1. MoSi3C4 [Pmm2], neutral Mo vacancy, 32-atom cell: GFN1-xTB (tight binding) average DOS within approximately ±0.4 eV of the Fermi level 0.367 states/eV per atom
2. Mg4Sc5Al [P4/mmm], neutral Sc-on-Al antisite, 40-atom cell: mBEEF average DOS within approximately ±0.4 eV of the Fermi level 0.955 states/eV per atom
3. D019 MoCo3 [No. 194], niobium-on-cobalt substitution, 1 of 18 replaced: DFT-PBEsol average DOS within approximately ±0.4 eV of the Fermi level 1.073 states/eV per atom, net magnetic moment of the simulation cell (spin only) 0.000 μ_B, maximum site-projected spin moment 0.000 μ_B
4. alpha-molybdenum diboride, zirconium-on-molybdenum substitution, dopant: Zr, 25%: DFT-r2SCAN average DOS within approximately ±0.4 eV of the Fermi level 0.385 states/eV per atom